Ga vacancy with added 3 H near the interface of Al2O3 on GaN(0001), 3.4 Å into the GaN from its (0001) gallium-face interface with Al2O3 (interface 1); r²SCAN (remark: one site in one model; includes a wider rearrangement of the stack; not checked against measurements); binding energy (positive if bound) relative to 3 separate atoms of interstitial H 5.1 Å into the GaN (Fermi level at the CBM of GaN): 9.44 eV